{"compound": "monoclinic VB4", "space_group": "#12", "method": "PBEsol+DMFT", "largest lasting magnetic moment of any d shell in the paramagnetic regime [μ_B]": 0.192, "maximum equal-time d-shell moment [μ_B]": 1.758, "quasiparticle mass enhancement 1/Z": 1.210}
{"compound": "tetragonal TaLaSbO", "space_group": "#129", "method": "HSE", "N(E) within ~0.2 eV of EF [states/eV per atom]": 0.526}
{"compound": "tetragonal LiNaTe", "space_group": "#129", "method": "GGA-PBEsol", "C33 [GPa]": 41.74, "C44 [GPa]": 14.40, "ν (Hill average)": 0.251, "polycrystalline longitudinal sound velocity [km s⁻¹]": 3.549, "vt (polycrystal) [km s⁻¹]": 2.047, "ΘD (elastic) [K]": 233.2}
{"compound": "MoTa2W3", "space_group": "P4/mmm", "method": "GGA-PBEsol", "atomic volume [Å³/atom]": 16.2}
{"compound": "orthorhombic Ca4N2Se", "space_group": "#63", "method": "r²SCAN", "calculated lowest direct bandgap [eV]": 1.420}
{"compound": "HfSiC2", "space_group": "R3m", "method": "LAK", "remark": "doubtful", "electron effective mass [mₑ]": 0.69}
{"compound": "hexagonal Mo3Ti3Ge2Si", "space_group": "#189", "system": "+1% axial strain in the [0001] direction", "method": "r²SCAN", "lattice parameter along the a axis [Å]": 6.975, "c-axis length [Å]": 3.306, "density [g/cm³]": 7.210, "nearest-neighbor distance averaged over all atoms [Å]": 2.562, "smallest first-neighbour distance of germanium [Å]": 2.619, "largest Ge–ligand distance in the first coordination shell [Å]": 2.730}
{"compound": "MoNi5", "space_group": "Cmmm", "system": "at 4 GPa", "method": "EAM (force field)", "softest optical mode frequency at q = 0 (negative if unstable) [cm⁻¹]": 172.9}